Calculated properties

Q: What does DFT-PBEsol give for K4SnSiO6 (space group P21/m)?
A: The energy of mixing from K2SnO3 and K2SiO3 in the Pnma structure is 35.28 meV/atom.

Q: What does DFT-r2SCAN give for K8SnSi3O12 (space group Pm) (remark: doubtful: the cell and its end members may not have kept one structure)?
A: The energy of mixing from K2SnO3 and K2SiO3 in the Pnma structure is 37.57 meV/atom.